LaAgAl<sub>6</sub> (#123) by r2SCAN (remark: metallic, and in good metals electrons carry most of the heat) -> electronic thermal conductivity by Wiedemann Franz at 300 K 28 W/(m K), bulk over shear modulus 2.02, longitudinal sound speed 5.56 km/s, transverse sound speed 3.04 km/s, mean sound speed 3.39 km/s, Debye temperature 369 K, minimum lattice thermal conductivity 0.87 W/(m K)
Ba<sub>2</sub>GaSi (#38) by r2SCAN (remark: metallic, and in good metals electrons carry most of the heat) -> electronic thermal conductivity by Wiedemann Franz at 300 K (PBEsol) 4.4 W/(m K), bulk over shear modulus 1.55, longitudinal sound speed 3.40 km/s, transverse sound speed 2.00 km/s, mean sound speed 2.22 km/s, Debye temperature 204 K, minimum lattice thermal conductivity 0.39 W/(m K)
YCuSi (P63/mmc) by r2SCAN (remark: metallic, and in good metals electrons carry most of the heat) -> electronic thermal conductivity by Wiedemann Franz at 300 K 16 W/(m K), bulk over shear modulus 1.65, longitudinal sound speed 5.84 km/s, transverse sound speed 3.38 km/s, mean sound speed 3.76 km/s, Debye temperature 422 K, minimum lattice thermal conductivity 1.0 W/(m K)
MoNi<sub>4</sub> (#87) by r2SCAN (remark: metallic, and in good metals electrons carry most of the heat) -> electronic thermal conductivity by Wiedemann Franz at 300 K 22 W/(m K), bulk over shear modulus 2.56, longitudinal sound speed 6.25 km/s, transverse sound speed 3.17 km/s, mean sound speed 3.55 km/s, Debye temperature 471 K, minimum lattice thermal conductivity 1.4 W/(m K)
Hf4ZrN5 (I4/m) by r2SCAN (remark: metallic, and in good metals electrons carry most of the heat) -> electronic thermal conductivity by Wiedemann Franz at 300 K 41 W/(m K), bulk over shear modulus 1.73, longitudinal sound speed 6.30 km/s, transverse sound speed 3.60 km/s, mean sound speed 4.00 km/s, Debye temperature 525 K, minimum lattice thermal conductivity 1.5 W/(m K)
MgRh4Zn2Ge (P4/mmm) by r2SCAN (remark: metallic, and in good metals electrons carry most of the heat) -> electronic thermal conductivity by Wiedemann Franz at 300 K 170 W/(m K), bulk over shear modulus 2.03, longitudinal sound speed 5.58 km/s, transverse sound speed 3.04 km/s, mean sound speed 3.39 km/s, Debye temperature 423 K, minimum lattice thermal conductivity 1.1 W/(m K)
LaPdGa<sub>6</sub> (#123) by r2SCAN (remark: metallic, and in good metals electrons carry most of the heat) -> electronic thermal conductivity by Wiedemann Franz at 300 K 31 W/(m K), bulk over shear modulus 2.93, longitudinal sound speed 4.18 km/s, transverse sound speed 2.03 km/s, mean sound speed 2.28 km/s, Debye temperature 254 K, minimum lattice thermal conductivity 0.64 W/(m K)
HfCuSi<sub>2</sub> (#129) by r2SCAN (remark: metallic, and in good metals electrons carry most of the heat) -> electronic thermal conductivity by Wiedemann Franz at 300 K 36 W/(m K), bulk over shear modulus 1.52, longitudinal sound speed 5.71 km/s, transverse sound speed 3.38 km/s, mean sound speed 3.75 km/s, Debye temperature 451 K, minimum lattice thermal conductivity 1.1 W/(m K)
Y<sub>3</sub>As<sub>2</sub>Te (#164) by r²SCAN+rVV10 (remark: metallic, and in good metals electrons carry most of the heat) -> electronic thermal conductivity by Wiedemann Franz at 300 K (r2SCAN) 37 W/(m K), bulk over shear modulus 1.50, longitudinal sound speed 5.02 km/s, transverse sound speed 2.98 km/s, mean sound speed 3.30 km/s, Debye temperature 332 K, minimum lattice thermal conductivity 0.70 W/(m K)
Y<sub>2</sub>NiCu (#38) by r2SCAN (remark: metallic, and in good metals electrons carry most of the heat) -> electronic thermal conductivity by Wiedemann Franz at 300 K 30 W/(m K), bulk over shear modulus 3.18, longitudinal sound speed 4.23 km/s, transverse sound speed 1.99 km/s, mean sound speed 2.24 km/s, Debye temperature 243 K, minimum lattice thermal conductivity 0.61 W/(m K)
Hf<sub>4</sub>AuGaN<sub>2</sub> (#187) by r2SCAN (remark: metallic, and in good metals electrons carry most of the heat) -> electronic thermal conductivity by Wiedemann Franz at 300 K 24 W/(m K), bulk over shear modulus 1.78, longitudinal sound speed 4.84 km/s, transverse sound speed 2.75 km/s, mean sound speed 3.05 km/s, Debye temperature 364 K, minimum lattice thermal conductivity 0.92 W/(m K)
Y<sub>2</sub>RuAl<sub>4</sub>Ge<sub>2</sub> (#139) by r2SCAN (remark: metallic, and in good metals electrons carry most of the heat) -> electronic thermal conductivity by Wiedemann Franz at 300 K 20 W/(m K), bulk over shear modulus 1.56, longitudinal sound speed 5.85 km/s, transverse sound speed 3.44 km/s, mean sound speed 3.81 km/s, Debye temperature 424 K, minimum lattice thermal conductivity 0.99 W/(m K)